r²SCAN predicts that BaInGa2 (Pnma) has an optical absorption per unit volume of a small spherical particle in water between 400 and 700 nm of 14 μm²/μm³ and an optical absorption per unit volume of a small spherical particle in water between 700 and 1350 nm of 4.4 μm²/μm³.

r²SCAN gives TiNb2Pd8 (C2/m, monoclinic) an optical absorption per unit volume of a small spherical particle in water between 400 and 700 nm of 9.2 μm²/μm³ and an optical absorption per unit volume of a small spherical particle in water between 700 and 1350 nm of 3.8 μm²/μm³.

r²SCAN predicts that KBa2Bi2O7 (I4mm, tetragonal) has an optical absorption per unit volume of a small spherical particle in water between 400 and 700 nm of 8.5 μm²/μm³ and an optical absorption per unit volume of a small spherical particle in water between 700 and 1350 nm of 20 μm²/μm³.

r²SCAN predicts that Nb3Au (Pm-3n) has an optical absorption per unit volume of a small spherical particle in water between 400 and 700 nm of 10 μm²/μm³ and an optical absorption per unit volume of a small spherical particle in water between 700 and 1350 nm of 3.2 μm²/μm³.

r²SCAN gives CuSi (Immm) an optical absorption per unit volume of a small spherical particle in water between 400 and 700 nm of 17 μm²/μm³ and an optical absorption per unit volume of a small spherical particle in water between 700 and 1350 nm of 5.0 μm²/μm³.

r²SCAN gives Sc2AsO2 (I4/mmm, tetragonal) an optical absorption per unit volume of a small spherical particle in water between 400 and 700 nm of 24 μm²/μm³ and an optical absorption per unit volume of a small spherical particle in water between 700 and 1350 nm of 3.9 μm²/μm³.

r²SCAN predicts that Sc8Co2Ru (C2/m) has an optical absorption per unit volume of a small spherical particle in water between 400 and 700 nm of 12 μm²/μm³ and an optical absorption per unit volume of a small spherical particle in water between 700 and 1350 nm of 5.3 μm²/μm³.

r²SCAN predicts that U2PtC2 (I4/mmm, tetragonal) has an optical absorption per unit volume of a small spherical particle in water between 400 and 700 nm of 11 μm²/μm³ and an optical absorption per unit volume of a small spherical particle in water between 700 and 1350 nm of 6.8 μm²/μm³.

r²SCAN gives Ga5Al (Cmmm) an optical absorption per unit volume of a small spherical particle in water between 400 and 700 nm of 1.7 μm²/μm³ and an optical absorption per unit volume of a small spherical particle in water between 700 and 1350 nm of 0.55 μm²/μm³.

r²SCAN gives MnNiPtAl (I-4m2, tetragonal) an optical absorption per unit volume of a small spherical particle in water between 400 and 700 nm of 20 μm²/μm³ and an optical absorption per unit volume of a small spherical particle in water between 700 and 1350 nm of 6.6 μm²/μm³.

r²SCAN gives LaRhGeO (P4/nmm, tetragonal) an optical absorption per unit volume of a small spherical particle in water between 400 and 700 nm of 17 μm²/μm³ and an optical absorption per unit volume of a small spherical particle in water between 700 and 1350 nm of 3.5 μm²/μm³.

r²SCAN predicts that PaMnFeP2 (I-4m2, tetragonal) has an optical absorption per unit volume of a small spherical particle in water between 400 and 700 nm of 11 μm²/μm³ and an optical absorption per unit volume of a small spherical particle in water between 700 and 1350 nm of 2.2 μm²/μm³.